Computed values

Q: What does RPBE ΔSCF on r2SCAN+rVV10 geometries give for an O atom (in Cl2MoO2; bonded to Mo, and to Al of the surface) of reacted MoO2Cl2 (split into Cl2MoO (on Al and Ru) and O (on Al and Ru)) on bare RuAl(110) surface (surface coverage 1.00 nm⁻²) (remark: not checked against measurements; other products may be lower)?
A: The O 1s core-electron binding energy shift (ΔCEBE) relative to O bound to Mo in an isolated MoO$_{2}$Cl$_{2}$ molecule once the adsorbate-free substrate's work function is added is -3.46 eV.

Q: What does r2SCAN ΔSCF on r2SCAN+rVV10 geometries give for an O atom (in C3H5O; bonded to C, and to Si of the surface; accepting an H bond from O) of reacted EtCOOH (split into C3H5O (on Ni and Si) and OH (on Si)) on clean (010) face of orthorhombic NiSi (Pnma, shortest axis b) (surface coverage 0.89 nm⁻²) (remark: not checked against measurements; the thin slab distorts; the surface is metastable, as it has a lower form; other products may be lower)?
A: The core-level O 1s binding-energy shift (relative to O bonded to C in gaseous EtCOOH, after adding the adsorbate-free surface's work function) is -1.94 eV, the initial-state part of the O 1s shift (relative to O bonded to C in gaseous EtCOOH, after adding the adsorbate-free surface's work function) is 1.60 eV and the final-state (screening) part of the O 1s shift (relative to O bonded to C in gaseous EtCOOH, after adding the adsorbate-free surface's work function) is -3.54 eV.

Task: estimate the HSE06 ΔSCF on r2SCAN geometries result for an O atom (neighbours In at 2.06 Å (which has 4 O), In at 2.06 Å (4 O), In at 2.39 Å (6 O); 3.32 Å from the defect) at interstitial H (charge -1; as H on metal; nearest metals Ga at 1.8 Å, In at 1.8 Å, In at 2.9 Å, Ga at 3.0 Å and Ga at 3.3 Å) in amorphous In-Ga-O with In:Ga = 2:1 (remark: not checked against measurements; a learned potential made the glass; usually not the lowest form at this charge; without the cell's charged background, about 0.2 eV higher per unit of positive charge).
Answer: O 1s chemical shift in binding energy, referenced to the average of all O sites in the defect-free film -0.52 eV

Q: What does r2SCAN ΔSCF give for Hg on In's site in bixbyite In2O3 in Ia-3 (charge -1, on the In site with 6 O at 2.13 to 2.23 Å, atom: O with 3 In at 2.09 to 2.17 Å and 1 Hg at 2.41 Å, 2.4 Å from the defect) (remark: such values missed their lab check)?
A: The O 1s core-electron binding energy shift (ΔCEBE) relative to the pristine lattice is -0.71 eV, the O 1s initial-state CLS vs. defect-free bulk is -0.61 eV and the final-state term of the O 1s CLS (referenced to the defect-free bulk) is -0.10 eV.

Q: What does r2SCAN ΔSCF give for an O atom (neighbours Ga at 1.92 Å (which has 4 O), Ga at 1.94 Å (4 O), Zn at 2.00 Å (4 O), In at 2.27 Å (5 O); 2.62 Å from the defect) at an O vacancy holding one H (charge +1; as H on metal; the missing O was bonded to 2 In, 1 Ga and 1 Zn; nearest metals Ga at 1.7 Å, In at 2.1 Å, In at 2.6 Å, Zn at 2.6 Å and Ga at 3.7 Å) in amorphous In-Ga-Zn oxide (In:Ga:Zn = 1:3:2) (remark: not checked against measurements; a learned potential made the glass; without the cell's charged background, about 0.2 eV higher per unit of positive charge)?
A: The O 1s chemical shift in binding energy, referenced to the average of all O sites in the defect-free film is 1.00 eV.

Q: What does r2SCAN ΔSCF on HSE06+D3(BJ) geometries give for an O atom (bonded to 2 Al at 1.68 to 1.72 Å with an angle of 119°; 3.1 Å from the defect's centre; 2.1 Å into the amorphous Al2O3 from the interface) at an O dangling bond (backed by two Al) with added H (charge 0; 1.7 Å into the amorphous Al2O3 from the interface) in a stack of amorphous Al2O3 on monolayer MoS2 (remark: atoms' shifts narrowly missed their lab check; one small model of the interface; includes a wider rearrangement of the stack)?
A: The O 1s core-level shift relative to the same atom in the defect-free structure is -2.06 eV.

Task: estimate the LAK ΔSCF on r2SCAN geometries result for an O atom (neighbours Zn at 1.89 Å (which has 4 O), Zn at 1.90 Å (4 O), In at 2.08 Å (5 O); 3.85 Å from the defect) at an O vacancy holding one H (charge -1; as H on metal; the missing O was bonded to 3 In and 1 Ga; nearest metals Ga at 2.0 Å, Ga at 2.2 Å, In at 2.3 Å, In at 2.3 Å and In at 2.9 Å) in amorphous InGaZnO4 (remark: not checked against measurements; a learned potential made the glass; metals trap two of the electrons, and in HSE06 such forms are almost never as stable as charge +1; includes a lasting rearrangement of the glass; without the cell's charged background, about 0.2 eV higher per unit of positive charge).
Answer: O 1s chemical shift in binding energy, referenced to the average of all O sites in the defect-free film -0.37 eV

Task: estimate the r2SCAN ΔSCF on HSE06 geometries result for an O atom (bonded to 3 Hf at 2.03 to 2.16 Å; 5.8 Å into the orthorhombic HfO2 from the interface) in a stack of (100)-oriented orthorhombic HfO$_{2}$ on amorphous Al$_{2}$O$_{3}$ (remark: atoms' shifts narrowly missed their lab check; one small model of the interface).
Answer: shift in oxygen 1s binding energy from the average for atoms inside the orthorhombic-phase HfO$_{2}$ -0.19 eV

Task: estimate the r2SCAN ΔSCF result for an O atom (neighbours Zn at 1.88 Å (which has 3 O), Zn at 1.97 Å (4 O), Zn at 1.99 Å (4 O), In at 2.25 Å (6 O); 3.62 Å from the defect) at an O vacancy holding one H (charge -1; as H on metal; the missing O was bonded to 1 In and 2 Zn; nearest metals Zn at 1.8 Å, In at 2.1 Å, Zn at 2.8 Å, Zn at 2.8 Å and Zn at 3.0 Å) in non-crystalline In–Ga–Zn oxide with [In]:[Ga]:[Zn] = 1:3:6 (remark: not checked against measurements; a learned potential made the glass; it may ionize in a larger cell; metals trap two of the electrons, and in HSE06 such forms are almost never as stable as charge +1; without the cell's charged background, about 0.2 eV higher per unit of positive charge).
Answer: O 1s chemical shift in binding energy, referenced to the average of all O sites in the defect-free film -0.45 eV

Task: estimate the RPBE ΔSCF on r2SCAN+rVV10 geometries result for an O atom (bonded to H and C, and to Al of the surface) of intact adsorbed MeOH on bare NiAl(110) surface (surface coverage 1.08 nm⁻²) (remark: not checked against measurements).
Answer: core-level O 1s binding-energy shift (relative to O bonded to H and C in gaseous MeOH, after adding the adsorbate-free surface's work function) -0.63 eV

Q: What does r2SCAN ΔSCF on r2SCAN+rVV10 geometries give for an O atom (bonded to Mo, and to Si of the surface) of intact adsorbed MoO2Cl2 on Si(100)-(2×1), with one F on each dimer atom (coverage 0.85 per nm²) (remark: not checked against measurements; a bond of the surface opens; less sure, as electrons probably drifted into a level that the hole pulls down)?
A: The O 1s binding energy shift relative to O bonded to Mo in gas-phase MoO$_{2}$Cl$_{2}$ is -1.55 eV and the final-state component ΔE$_{final}$ of the O 1s shift from O bonded to Mo in MoO$_{2}$Cl$_{2}$ gas is -1.84 eV.

Task: estimate the LAK ΔSCF on r2SCAN geometries result for an O atom (bonded to 2 Hf at 2.11 to 2.27 Å and 2 Zr at 2.19 to 2.23 Å; 2.6 Å from the defect's centre; 4.1 Å into the orthorhombic Hf0.5Zr0.5O2 from the electrode's outer plane that the polarization points away from) at interstitial H (2.2 Å into the orthorhombic Hf0.5Zr0.5O2 from the electrode's outer plane that the polarization points away from) in a stack of orthorhombic Hf0.5Zr0.5O2 between TiN(111) electrodes with 5.6 more O per nm² (remark: atoms' shifts narrowly missed their lab check; one small model of the interface; the oxide has a head-to-head domain wall).
Answer: O 1s core-level shift relative to the same atom in the defect-free structure -0.17 eV

Q: What does HSE06 ΔSCF on r2SCAN geometries give for an O atom (of a hydroxyl; neighbours In at 2.14 Å (which has 5 O), In at 2.21 Å (5 O), In at 2.54 Å (6 O); H at 1.002 Å; 1.0 Å from the defect) at interstitial H (charge -1; as a hydroxyl; nearest metals In at 2.4 Å, In at 2.5 Å, In at 2.6 Å, Ga at 2.9 Å and In at 2.9 Å) in amorphous In-Ga-O with In:Ga = 3:1 (remark: a learned potential made the glass; it may ionize in a larger cell; metals trap two of the electrons, and in HSE06 such forms are almost never as stable as charge +1; without the cell's charged background, about 0.2 eV higher per unit of positive charge)?
A: The O 1s chemical shift in binding energy, referenced to the average of all O sites in the defect-free film is 0.78 eV.

Q: What does r2SCAN ΔSCF on r2SCAN+rVV10 geometries give for an O atom (in C2H2F3O2; bonded to C, and to 3 Ru of the surface) of reacted CF3COOH (turned into C2H2F3O2 (with H from the slab, on Ru)) on H-covered Ru(0001) (θ = 1 ML, fcc sites) (surface coverage 0.99 nm⁻²) (remark: not checked against measurements; other products may be lower)?
A: The O 1s core-electron binding energy shift (ΔCEBE) relative to O bound to C in an isolated CF$_{3}$COOH molecule once the adsorbate-free substrate's work function is added is -3.14 eV, the initial-state component of the O 1s binding energy shift with respect to O bound to C in gaseous CF$_{3}$COOH, vacuum-referenced by adding the adsorbate-free surface's work function is 1.00 eV and the O 1s core-level shift minus its initial-state part, both relative to O bonded to C in gas-phase CF$_{3}$COOH and with the adsorbate-free surface work function added is -4.14 eV.

Task: estimate the LAK ΔSCF on r2SCAN geometries result for an O atom (neighbours Ga at 1.87 Å (which has 4 O), In at 2.13 Å (4 O), In at 2.28 Å (6 O), In at 2.40 Å (6 O); H at 2.15 Å; 2.15 Å from the defect) at an O vacancy holding one H (charge -1; as H on metal; the missing O was bonded to 2 In and 2 Ga; nearest metals In at 1.5 Å, Zn at 1.7 Å, In at 2.3 Å, Ga at 2.8 Å and Ga at 3.7 Å) in amorphous In-Ga-Zn oxide (In:Ga:Zn = 4:2:3) (remark: not checked against measurements; a learned potential made the glass; metals trap two of the electrons, and in HSE06 such forms are almost never as stable as charge +1; without the cell's charged background, about 0.2 eV higher per unit of positive charge).
Answer: O 1s chemical shift in binding energy, referenced to the average of all O sites in the defect-free film -0.22 eV

Q: What does LAK ΔSCF on r2SCAN geometries give for an O atom (of a hydroxyl; neighbours Ga at 1.96 Å (which has 5 O), In at 2.37 Å (5 O), In at 2.40 Å (6 O); H at 0.976 Å; 0.98 Å from the defect) at interstitial H (charge +1; as a hydroxyl; nearest metals Ga at 2.4 Å, In at 2.6 Å, In at 2.7 Å, In at 3.0 Å and Ga at 3.3 Å) in non-crystalline In–Ga–Zn oxide with [In]:[Ga]:[Zn] = 2:2:1 (remark: a learned potential made the glass; includes a lasting rearrangement of the glass; without the cell's charged background, about 0.2 eV higher per unit of positive charge)?
A: The O 1s chemical shift in binding energy, referenced to the average of all O sites in the defect-free film is 1.94 eV.

Task: estimate the r2SCAN ΔSCF result for the $\mathrm{P_{O}}$ defect in magnesium oxide (MgO) (charge -1, atom: O with 6 Mg at 2.04 to 2.19 Å, 3.1 Å from the defect) (remark: such values missed their lab check).
Answer: O 1s core-electron binding energy shift (ΔCEBE) relative to the pristine lattice -0.71 eV, O 1s initial-state CLS vs. defect-free bulk -0.61 eV and final-state term of the O 1s CLS (referenced to the defect-free bulk) -0.10 eV

Q: What does r2SCAN ΔSCF give for an O atom (neighbours In at 2.07 Å (which has 5 O), In at 2.10 Å (5 O), In at 2.24 Å (6 O), In at 2.33 Å (6 O)) in non-crystalline In–Ga–Zn oxide with [In]:[Ga]:[Zn] = 3:1:1 (pristine, quenched model 1) (remark: not checked against measurements; a learned potential made the glass)?
A: The O 1s chemical shift in binding energy, referenced to the average of all O sites in the defect-free film is 0.03 eV.

Task: estimate the HSE06 ΔSCF on r2SCAN geometries result for an O atom (neighbours Ga at 1.85 Å (which has 4 O), Ga at 1.92 Å (4 O), Ga at 1.99 Å (4 O); 2.22 Å from the defect) at an O vacancy (charge +2; the missing O was bonded to 4 Ga; nearest metals Ga at 1.9 Å, Ga at 2.1 Å, Ga at 2.2 Å, Ga at 2.4 Å and Ga at 3.6 Å) in amorphous Ga-Zn-O with Ga:Zn = 5:1 (remark: not checked against measurements; a learned potential made the glass; without the cell's charged background, about 0.2 eV higher per unit of positive charge).
Answer: O 1s chemical shift in binding energy, referenced to the average of all O sites in the defect-free film 0.99 eV

Task: estimate the HSE06 ΔSCF on r2SCAN geometries result for In on Hf's site next to interstitial H in monoclinic HfO2 in P21/c (charge 0, atom: O with 1 H at 0.98 Å, 2 Hf at 2.16 to 2.25 Å and 1 In at 2.22 Å, 1.0 Å from the defect) (remark: such values missed their lab check).
Answer: O 1s XPS chemical shift vs. the equivalent site in the defect-free crystal 2.22 eV and O 1s BE shift referenced to the mean over O sites in the pristine host 1.96 eV

Q: What does HSE06 ΔSCF on r2SCAN geometries give for a nearest-neighbor $\mathrm{V_{O}}$–$\mathrm{C_{O}}$ pair in β-gallium oxide (charge -2, on the O site with 3 Ga at 1.84 to 1.94 Å and the O site with 4 Ga at 1.87 to 2.07 Å, atom: O with 4 Ga at 1.82 to 2.27 Å, 2.8 Å from the defect) (remark: such values missed their lab check)?
A: The O 1s XPS chemical shift vs. the equivalent site in the defect-free crystal is -1.39 eV and the O 1s BE shift referenced to the mean over O sites in the pristine host is -1.28 eV.

Q: What does RPBE ΔSCF on r2SCAN+rVV10 geometries give for an O atom (bonded to 3 Rh of the surface) of the adsorbed product of the step OH* → O* + H* (earlier: OH is adsorbed alone) on clean (111) surface of rhodium (surface coverage 1.01 nm⁻²) (remark: not checked against measurements; the product may have lower forms)?
A: The work-function-corrected O 1s binding energy shift vs. O with 2 bonded H neighbours in H$_{2}$O vapour (Φ of the adsorbate-free surface added) is -5.02 eV.

Q: What does HSE06 ΔSCF on r2SCAN+rVV10 geometries give for an O atom (in C5H11O2; bonded to H and C) of reacted tBuCOOH (turned into C5H11O2 (with H from the slab, on Si)) on H-terminated Si$_{0.5}$Ge$_{0.5}$(100)-(2×1) (one H per dimer atom) (surface coverage 0.82 nm⁻²) (remark: not checked against measurements; one random arrangement of the alloy; other products may be lower)?
A: The core-level O 1s binding-energy shift (relative to O bonded to H and C in gaseous tBuCOOH) is -2.42 eV.

Q: What does HSE06 ΔSCF give for an O atom (bonded to 2 Zn at 1.92 to 2.04 Å and 1 In at 2.04 Å; 6.6 Å into the amorphous InGaZn4O7 from the interface) in a stack of non-crystalline Al$_{2}$O$_{3}$ layer over a non-crystalline InGaZn$_{4}$O$_{7}$ underlayer (remark: atoms' shifts narrowly missed their lab check; one small model of the interface)?
A: The O 1s CLS vs. mean BE inside a-InGaZn$_{4}$O$_{7}$ is -0.36 eV.